Mg2Rh3O8 (magnesium rhodium oxide) (C2/m); r²SCAN; average net Bader charge per Mg atom 1.76 e; average net Bader charge per Rh atom 1.61 e; average net Bader charge per O atom -1.04 e
BaRhPtGe2 (barium rhodium platinum germanide) (I-4m2); r²SCAN; average net Bader charge per Ba atom 1.30 e; average net Bader charge per Rh atom -0.40 e; average net Bader charge per Pt atom -0.84 e; average net Bader charge per Ge atom -0.03 e
DyMn2Si2 (dysprosium manganese silicide) (I4/mmm); r²SCAN; average net Bader charge per Dy atom 1.57 e; average net Bader charge per Mn atom 0.14 e; average net Bader charge per Si atom -0.93 e
Li2TiOsO6 (R3); r²SCAN; average net Bader charge per Li atom 0.91 e; average net Bader charge per Ti atom 2.34 e; average net Bader charge per Os atom 2.62 e; average net Bader charge per O atom -1.13 e